{"compound": "InGaSb2", "space_group": "I-42d", "system": "(110) surface", "method": "r²SCAN", "remark": "on (110), next to In and Sb", "dissociative adsorption barrier of gas-phase H₂ (r2SCAN) [eV]": 1.042, "H₂ dissociation TS energy (r2SCAN) [eV]": 1.04, "EFS(H₂ dissociation, adjacent fragments, r²SCAN) [eV]": 0.32}
{"compound": "palladium boride (Pd₅B)", "space_group": "No. 14", "method": "r²SCAN", "shear modulus [GPa]": 43, "modulus of elasticity in tension [GPa]": 119}
{"compound": "CaPtGa₂ intermetallic", "space_group": "No. 63", "method": "r²SCAN", "K0 [GPa]": 69}
{"compound": "CeZnSbO", "space_group": "No. 129", "method": "r²SCAN", "remark": "the magnetic order is undecided", "largest local moment [Bohr magnetons]": 0.93, "magnetic polarization J [T]": 0.14, "absolute DOS spin polarization at EF [%]": 83, "energy of the lowest non-ferromagnetic order relative to the ferromagnetic state [meV per magnetic atom]": 2}